## cesium copper oxide (CsCu3O2) [P-3m1], Ni substituting for Cu, on 1 of 18 sublattice sites
HSE06 hybrid DFT results
substitutional energy: -0.3 eV

## chalcopyrite AlCuSe2, Ni substituting for Cu, on 1 of 16 sublattice sites
DFT (PBEsol) results
substitutional energy: 0.8 eV